DFT results

monoclinic BiInAu3 [Pm]
functional: r2SCAN+rVV10
formation energy: -0.1 eV per atom

3R-Ta2CS2 [R-3m]
functional: r2SCAN+rVV10
formation energy: -1.0 eV per atom

Tl8Sm7InSe16 [C2/m], no spin
functional: r2SCAN+rVV10
formation energy: -1.5 eV per atom

tetragonal PdHfMgLi [P4/nmm]
functional: DFT-r2SCAN
formation energy: -0.4 eV per atom

monoclinic GaKF4 [P21/m]
functional: r2SCAN+rVV10
formation energy: -3.1 eV per atom

hexagonal Zr2CsTe3 [P-6m2]
functional: DFT-r2SCAN
formation energy: -1.1 eV per atom

tetragonal Al8Cu4ScH [I4/mmm], nonmagnetic calculation
functional: DFT-r2SCAN
formation energy: -0.2 eV per atom

monoclinic Bi6RhNi [C2/m]
functional: DFT-r2SCAN
formation energy: -0.1 eV per atom